## amorphous Si3N4 with 4.3 NH2 and 4.3 NH per nm², carrying the product of Mo(CO)6 → Mo(CO)5* + CO, reaction Mo(CO)5* + H2 → Mo(CO)4(H2)* + CO, 1.16 nm² cell
r2SCAN+rVV10 results
remark: its edge-sharing tetrahedra may be unusually reactive; one patch of a glass that a learned potential made; the slab has a lower form
r(Mo–H) for the bond formed, product structure: 2.00 angstrom

## amorphous HfO2 with 6.7 OH per nm², carrying the product of MoOCl4 → MoOCl3* + Cl*, reaction MoOCl3* + H2 → MoHOCl2* + HCl, 1.19 nm² cell
r2SCAN+rVV10 results
remark: one patch of a glass that a learned potential made; other bonds change too; the precursor's own reaction is doubtful; the reference surface relaxed to a lower form
r(Mo–H) for the bond formed, product structure: 1.72 angstrom

## SiOCH-like methylated a-SiO₂ (2.8 Si-CH₃/nm², 1.4 OH/nm²) after MoO₂Br₂ has reacted with surface O-H to give surface O-MoO₂Br and release HBr, reaction MoO2Br* + H2 → MoHO2* + HBr, 1.45 nm² cell
r2SCAN+rVV10 results
remark: one patch of a glass that a learned potential made; the slab may have a lower form
r(Mo–H) for the bond formed, product structure: 1.72 angstrom